Simulation summary

La(OH)2F [P2_1/m, monoclinic]; r²SCAN; electron effective mass for density of states calculations 0.72 m0; electron effective density of states (Nc) at 300 K 1.5e+19 per cm³; energy distance from the lowest conduction band to the next 0.71 eV; effective hole mass 2.8 m0; hole density-of-states effective mass 3.1 m0; NV (300 K) 1.3e+20 per cm³
K3ErSi3O8(OH)2 [Pnma, orthorhombic]; r²SCAN; electron effective mass for density of states calculations 0.48 m0; electron effective density of states (Nc) at 300 K 8.5e+18 per cm³; energy distance from the lowest conduction band to the next 0.80 eV; effective hole mass 13 m0; hole density-of-states effective mass 14 m0; NV (300 K) 1.3e+21 per cm³
SrMnAsF [P4/nmm]; r²SCAN; electron effective mass for density of states calculations 5.3 m0; electron effective density of states (Nc) at 300 K 3.1e+20 per cm³; energy separation to the next conduction band of the same spin 0.00 eV; effective hole mass 0.66 m0; hole density-of-states effective mass 3.5 m0; NV (300 K) 1.6e+20 per cm³
Fr3La(PO4)2 [P-3m1, trigonal]; r²SCAN; electron effective mass for density of states calculations 0.43 m0; electron effective density of states (Nc) at 300 K 7e+18 per cm³; energy distance from the lowest conduction band to the next 0.25 eV; effective hole mass 8.4 m0; hole density-of-states effective mass 15 m0; NV (300 K) 1.4e+21 per cm³